{"formula": "LiBr", "sg": "P63/mmc", "case": "(11-24) surface", "xc": "DFT-r2SCAN", "ionisation energy [eV]": 6.85}